First-principles data

HSEsol run on MoCu3Se4 (No. 215), P_Se defect, on 1 of 16 sublattice sites finished: density of states within about 0.4 eV of the Fermi level = 0.485 states/eV per atom